DFT results

A15 V3As (Pm-3n), (221) surface; GGA-PBEsol; surface energy per unit area 2.62 J/m²
orthorhombic NaSrTa2O6 (Cmmm), (310)-oriented surface; r²SCAN; surface energy per unit area 1.19 J/m²
rhombohedral Ca2Pd3Cu (R-3m), (0001)-oriented surface; r2SCAN+rVV10; surface energy per unit area 1.39 J/m²
MgZn2-type ScRu2, (20-21)-oriented surface; r2SCAN+rVV10; surface energy per unit area 2.73 J/m²